Computed values

HfO2-on-SiO2 dielectric stack on the (001) surface of silicon, added P atom (bonded to 1 O at 1.63 Å and 2 Si at 2.31 Å; 0.4 Å into the Si from the Si/SiO2 interface at the channel's lower face) at a Si dangling bond (backed by two Si and one O) with P in place of the Si (charge 0; 0.4 Å into the Si from the Si/SiO2 interface at the channel's lower face) in a stack / PBEsol ΔSCF on HSE06 geometries (remark: atoms' shifts narrowly missed their lab check; one small model of the interface) / core-level P 2p3/2 binding energy (from the valence band maximum of Si, calibrated to one measured line): 129.94 eV